formula, symmetry, system, theory, remark, result
silicon, Fd-3m, "in shear on (110) along [001], other stresses relaxed", DFT (r2SCAN), -, true shear stress (at 1.4% shear strain) 1.15 GPa; true shear stress (at 3.5% shear strain) 2.89 GPa; true shear stress (at 7% shear strain) 5.79 GPa; true shear stress (at 10.5% shear strain) 8.65 GPa; true shear stress (at 14% shear strain) 11.4 GPa; true shear stress (at 17.5% shear strain) 13.9 GPa
gallium(III) nitride, P6_3mc, "ordered alloy with aluminum at a site fraction x = 1/6 on the gallium sublattice, wurtzite structure, neutral Ga5AlN6 cell of symmetry P31m, in shear on (10-10) along [-12-10], other stresses relaxed", DFT (PBEsol), -, true shear stress (at 1.4% shear strain) 1.52 GPa; true shear stress (at 3.5% shear strain) 3.81 GPa; true shear stress (at 7% shear strain) 7.47 GPa; true shear stress (at 10.5% shear strain) 10.8 GPa; true shear stress (at 14% shear strain) 13.8 GPa; true shear stress (at 17.5% shear strain) 16.1 GPa
molybdenum disilicide, I4/mmm, "C11b structure, in shear on (001) along [100], other stresses relaxed", DFT (PBEsol), -, true shear stress (at 1.4% shear strain) 2.88 GPa; true shear stress (at 3.5% shear strain) 7.20 GPa; true shear stress (at 7% shear strain) 14.1 GPa; true shear stress (at 10.5% shear strain) 20.4 GPa; true shear stress (at 14% shear strain) 26.1 GPa; true shear stress (at 17.5% shear strain) 31.2 GPa
AlN, P63mc, "ordered alloy with S on 1 of 8 N sites, wurtzite structure, neutral Al8N7S cell of symmetry P3m1, in shear on (10-10) along [-12-10], other stresses relaxed", DFT (PBEsol), -, true shear stress (at 21% shear strain) 14.6 GPa; true shear stress (at 24.5% shear strain) 14.1 GPa
TiN, Fm-3m, "in shear on (110) along [001], other stresses relaxed", DFT (PBEsol), -, true shear stress (at 1.4% shear strain) 2.48 GPa; true shear stress (at 3.5% shear strain) 6.14 GPa; true shear stress (at 7% shear strain) 12.1 GPa; true shear stress (at 10.5% shear strain) 18.2 GPa; true shear stress (at 14% shear strain) 24.4 GPa; true shear stress (at 17.5% shear strain) 30.8 GPa
gallium(III) arsenide, F-43m, "in shear on (001) along [110], other stresses relaxed", DFT (r2SCAN), -, true shear stress (at 21% shear strain) 10.3 GPa; true shear stress (at 24.5% shear strain) 11.2 GPa; true shear stress (at 28% shear strain) 11.6 GPa; true shear stress (at 31.5% shear strain) 11.5 GPa; true shear stress (at 35% shear strain) 8.72 GPa
calcium fluoride, Fm-3m, "fluorite-type structure, in shear on (001) along [110], other stresses relaxed", DFT (r2SCAN), -, true shear stress (at 1.4% shear strain) 0.49 GPa; true shear stress (at 3.5% shear strain) 1.22 GPa; true shear stress (at 7% shear strain) 2.41 GPa; true shear stress (at 10.5% shear strain) 3.51 GPa; true shear stress (at 14% shear strain) 4.52 GPa; true shear stress (at 17.5% shear strain) 5.34 GPa
niobium metal, Im-3m, "in shear on (123) along [11-1], other stresses relaxed", DFT (r2SCAN), the structure may change to another form before the highest stress, true shear stress (at 17.5% shear strain) 6.62 GPa; true shear stress (at 21% shear strain) 8.09 GPa; true shear stress (at 24.5% shear strain) 9.01 GPa; true shear stress (at 26.2% shear strain) 8.96 GPa
zirconium mononitride, Fm-3m, "in shear on (111) along [11-2], other stresses relaxed", DFT (r2SCAN), past the first instability in r2SCAN, true shear stress (at 28% shear strain) 37.1 GPa; true shear stress (at 31.5% shear strain) 38.6 GPa; true shear stress (at 35% shear strain) 39.5 GPa; true shear stress (at 38.5% shear strain) 39.8 GPa; true shear stress (at 42% shear strain) 40.6 GPa; true shear stress (at 45.5% shear strain) 40.9 GPa
silicon dioxide, P3_121, "α-quartz structure, in shear on (0001) along [-12-10], other stresses relaxed", RPBE, "the structure may change to another form before the highest stress; the indices depend on the axes' setting, which may be turned 180° about c from the usual one; past the first instability in r2SCAN", true shear stress (at 31.5% shear strain) 12.0 GPa
NiSi, Pnma, "MnP-type structure, axes b < a < c, in shear on (100) along [010], other stresses relaxed", DFT (r2SCAN), "not well converged with the k-mesh, so an early peak may not be real", true shear stress (at 1.4% shear strain) 1.96 GPa; true shear stress (at 3.5% shear strain) 4.85 GPa; true shear stress (at 7% shear strain) 9.38 GPa; true shear stress (at 10.5% shear strain) 13.2 GPa; true shear stress (at 10.9% shear strain) 13.6 GPa; true shear stress (at 11.4% shear strain) 13.2 GPa
cadmium telluride, F-43m, "in shear on (111) along [1-10], other stresses relaxed", RPBE, -, true shear stress (at 42% shear strain) 2.25 GPa; true shear stress (at 45.5% shear strain) 2.04 GPa
indium(III) phosphide, F-43m, "ordered alloy with gallium at a site fraction x = 1/4 on the indium sublattice, neutral In3GaP4 cell of symmetry P-43m, in shear on (111) along [11-2], other stresses relaxed", DFT (PBEsol), -, true shear stress (at 1.4% shear strain) 0.39 GPa; true shear stress (at 3.5% shear strain) 0.94 GPa; true shear stress (at 7% shear strain) 1.77 GPa; true shear stress (at 10.5% shear strain) 2.47 GPa; true shear stress (at 14% shear strain) 3.05 GPa; true shear stress (at 17.5% shear strain) 3.52 GPa
aluminum, Fm-3m, "under a constant hydrostatic pressure of 4 GPa, in shear on (111) along [11-2], other stresses relaxed, stress and strain counted from the hydrostatic state", DFT (PBEsol), past the first instability in r2SCAN, true shear stress (at 17.5% shear strain) 3.95 GPa; true shear stress (at 19.2% shear strain) 4.02 GPa; true shear stress (at 21% shear strain) 3.95 GPa; true shear stress (at 24.5% shear strain) 3.52 GPa
tungsten, Im-3m, "under a constant hydrostatic tension of 2 GPa, in shear on (112) along [-1-11], other stresses relaxed, stress and strain counted from the hydrostatic state", DFT (PBEsol), -, true shear stress (at 19.2% shear strain) 17.8 GPa; true shear stress (at 21% shear strain) 17.1 GPa
Fe, Im-3m, "in shear on (110) along [1-10], other stresses relaxed", RPBE, functionals differ widely for this metal, true shear stress (at 1.4% shear strain) 0.83 GPa; true shear stress (at 3.5% shear strain) 1.99 GPa; true shear stress (at 7% shear strain) 3.59 GPa; true shear stress (at 10.5% shear strain) 5.11 GPa; true shear stress (at 14% shear strain) 6.43 GPa; true shear stress (at 15.8% shear strain) 6.85 GPa